{"compound": "Ga₃NSb₂(100) surface", "space_group": "#119", "system": "7.8 Å film", "method": "RPBE", "work function [eV]": 4.04}
{"compound": "NiCuAl(100) surface", "space_group": "#107", "system": "7.3 Å film", "method": "DFT-LDA", "work function [eV]": 4.64}
{"compound": "Fe₂CoNi(110) surface", "space_group": "#123", "system": "6.1 Å film", "method": "DFT-LDA", "work function [eV]": 5.17}
{"compound": "NbWC₂(110) surface", "space_group": "#123", "system": "4.4 Å film", "method": "DFT (PBE)", "work function [eV]": 3.86}
{"compound": "body-centered cubic gold(111) surface", "system": "8.6 Å film", "lab value": "Au (fcc, Fm-3m): work function 5.26 eV (single crystal, (111) face)", "method": "PBE+D3(BJ)", "work function [eV]": 4.97}
{"compound": "TiCrP(101̄0) surface", "space_group": "#189", "system": "11.1 Å film", "method": "DFT (PBE)", "remark": "doubtful", "work function [eV]": 4.02}
{"compound": "IrNiGe₂(100) surface", "space_group": "#31", "system": "5.4 Å film", "method": "DFT (PBE)", "work function [eV]": 4.66}
{"compound": "elemental selenium(110) surface", "space_group": "#55", "system": "14.5 Å film", "lab value": "Se (phase not stated): work function 5.9 eV (clean surface in vacuum)", "method": "DFT-LDA", "work function [eV]": 5.13}
{"compound": "Pd₃PtTe₄(101̄0) surface", "space_group": "#164", "system": "7.2 Å film", "method": "DFT (PBEsol)", "work function [eV]": 4.69}
{"compound": "VCrBr₆", "system": "freestanding sheet", "method": "MS2", "work function [eV]": 5.90}
{"compound": "hafnium silicon selenide(100) surface", "space_group": "#129", "system": "5.4 Å film", "method": "HSEsol", "remark": "doubtful", "work function [eV]": 4.57}
{"compound": "ordered MoAs₀.₅P₀.₅(100) surface", "space_group": "#31", "system": "8.2 Å film", "method": "DFT (r2SCAN)", "work function [eV]": 4.40}
{"compound": "Nb₂CSb MAX phase(112̄0) surface", "space_group": "#194", "system": "8.3 Å film", "method": "DFT (PBEsol)", "work function [eV]": 4.14}
{"compound": "L10 PtFe(110) surface", "space_group": "#123", "system": "9.5 Å film", "method": "DFT-LDA", "work function [eV]": 5.29}
{"compound": "trinickel disulphide", "system": "slab model of the (101̄1) surface, about 12 Å thick", "method": "DFT (PBE)", "work function [eV]": 4.63}
{"compound": "MoP2", "space_group": "Cmc21", "system": "(010) surface, 11.2 Å film", "method": "DFT (PBE)", "work function [eV]": 4.91}